Calculated properties

r2SCAN gives SnTi3 in #225 a magnetic moment of 0.48 μ_B/atom.
r²SCAN+rVV10 predicts that TlGeAsO6 in #163 has a magnetic moment of 0.00 μ_B/atom.
r2SCAN gives Sr11P6O2 in #5 a magnetic moment of 0.00 μ_B/atom.
r2SCAN predicts that AuCu3O4 in #10 has a magnetic moment of 0.00 μ_B/atom.
r²SCAN+rVV10 predicts that InGeTe in #166 has a magnetic moment of 0.00 μ_B/atom.
r2SCAN predicts that Al2VTaB8 in #51 has a magnetic moment of 0.00 μ_B/atom.
LDA predicts that Au3Tm in #139 (remark: 4f moments left out) has a magnetic moment of 0.00 μ_B/atom.
HSEsol gives Sn5Pt3Pb4O24 in #3 a magnetic moment of 0.00 μ_B/atom.
r²SCAN+rVV10 predicts that Ca3Zn2As2Se2 in R-3m has a magnetic moment of 0.00 μ_B/atom.
HSE06 gives stannic sulfate in #147 a magnetic moment of 0.00 μ_B/atom.
PBE0 predicts that Sc2O3 in R-3c has a magnetic moment of 0.00 μ_B/atom.
r²SCAN+rVV10 predicts that Al4NiRb2Si2 in #139 has a magnetic moment of 0.00 μ_B/atom.
HSE06 gives Nb3BiLa12O28 in #1 a magnetic moment of 0.00 μ_B/atom.
r2SCAN gives Ba35GeO36 in P3m1 a magnetic moment of 0.00 μ_B/atom.
r²SCAN+U predicts that NaGdZn6Ni12O32 in P1 (remark: the magnetic order is undecided) has a magnetic moment of 0.13 μ_B/atom.
r2SCAN predicts that SnIn2Ti3 in #123 has a magnetic moment of 0.00 μ_B/atom.
r2SCAN gives VCu2CsSe4 in #40 a magnetic moment of 0.00 μ_B/atom.
r2SCAN predicts that Zn2Er in #74 (remark: 4f moments left out) has a magnetic moment of 0.00 μ_B/atom.
HSE06+D3 predicts that InTe in C2/m has a magnetic moment of 0.00 μ_B/atom.
r2SCAN predicts that ReAg3O6 in #148 has a magnetic moment of 0.20 μ_B/atom.
r2SCAN predicts that DyIn3O6 in Ibca (remark: 4f moments left out) has a magnetic moment of 0.00 μ_B/atom.
r2SCAN predicts that EuY2Sc2HfO12 in #8 (remark: the magnetic order is undecided) has a magnetic moment of 0.00 μ_B/atom.
r2SCAN predicts that SbO(AsO4) in P41212 has a magnetic moment of 0.00 μ_B/atom.
PBEsol gives BaLaAlTiO6 in P4bm a magnetic moment of 0.00 μ_B/atom.